Calculated properties

- ordered ZnS0.5Se0.25Te0.25 (P3m1), +1.5% uniaxial strain along [0001]: PBE+D3 theoretical lowest direct bandgap 0.548 eV
- ordered InP0.5As0.25Sb0.25 (Pmm2): PBEsol (remark: doubtful: it includes the strain energy of another functional's geometry) formation enthalpy -0.14 eV/atom
- ordered InP0.5Sb0.5 (R-3m), +2% biaxial strain in the (0001) plane: PBEsol unit-cell parameter a 4.010 Å, c lattice constant 20.74 Å, D_calc 6.596 g/cc, ⟨d_NN⟩ 2.823 Å, shortest P–neighbor distance in the first coordination shell 2.751 Å, maximum first-shell P–neighbour separation r_max 2.751 Å
- CrNi3 (R-3m), -3.6% biaxial strain in the (0001) plane: PET-OMat-S (machine-learned potential) mean atomic volume 10.4 Å3/atom
- PbBi2Se4, sheet, +3% uniaxial strain in its plane, at right angles to a shortest lattice vector: PBEsol effective mass of electrons 0.11 m_e
- Hf3NbO8 (Pmm2), -0.75% uniaxial strain along [001]: PBE (remark: doubtful) near-Fermi-level density of states (DOS, window half-width ≈ 0.4 eV) 0.305 states/eV per atom
- hexagonal-diamond germanium (P6_3/mmc): B3LYP theoretical lowest direct bandgap 0.858 eV
- HfWN2 (P-6m2): LAK mean atomic volume 11.1 Å3/atom
- ordered BaZr0.5Ti0.5O3 (P4/mmm), at 5 GPa: PET-MAD-S 1.6 (machine-learned potential) mean atomic volume 13.4 Å3/atom
- cubic perovskite caesium cadmium fluoride, +2% biaxial strain in the (001) plane: r2SCAN effective mass of electrons 0.42 m_e
- Ga3P2As (Imm2), +2.4% uniaxial strain along [001], other dimensions held: PBE ⟨d_NN⟩ 2.418 Å, shortest P–neighbor distance in the first coordination shell 2.405 Å, maximum first-shell P–neighbour separation r_max 2.417 Å
- PbTe2O5 (P2_1/c): PBEsol formation enthalpy -1.11 eV/atom
- MoCo2Si6 (P-3m1), at 5 GPa: PBE near-Fermi-level density of states (DOS, window half-width ≈ 0.2 eV) 0.365 states/eV per atom
- ordered ZnGe0.25Si0.75N2 (P-4): PET-OMAD-S (machine-learned potential) bulk modulus 195 GPa
- LaBiAl2O6 (I-42m), at 1.5 GPa: HSE06+D3(BJ)-ATM theoretical lowest direct bandgap 3.923 eV
- ordered W0.5Mo0.5SSe (P-6m2): LDA (remark: doubtful: it includes the strain energy of another functional's geometry) formation enthalpy -0.86 eV/atom
- titanium(IV) selenide (P-3m1), on the lattice of SnSe2: PBE+D3(BJ) (remark: without LO-TO splitting) highest optical phonon frequency at Γ 222 cm^-1
- matlockite-type BaFCl, at 4.5 GPa: r2SCAN effective mass of electrons 0.52 m_e
- TiV3O8 (C2/m): PBEsol formation enthalpy -2.58 eV/atom
- La2YAl3O9 (Cmmm): PBEsol mean atomic volume 10.5 Å3/atom
- PbO (P42/mmc): PBE theoretical band gap 0.00 eV; vs measured: PbO (α, P4/nmm): band gap 1.96 eV (direct)
- Cr2PBr2I (Pmm2), spins ferromagnetic: rev-vdW-DF2 formation enthalpy -0.43 eV/atom
- HfVSi2 (Pmn2_1): LDA D_calc 8.181 g/cc, ⟨d_NN⟩ 2.467 Å, unit-cell parameter a 3.654 Å, b lattice parameter 6.360 Å, c lattice constant 4.988 Å, ⟨d_NN⟩ (Hf site, 7-fold coordination) 2.699 Å
- ordered ScGa0.5Al0.5O3 (R3): MACE-MPA-0 (machine-learned potential) (remark: without LO-TO splitting) highest optical phonon frequency at Γ 652 cm^-1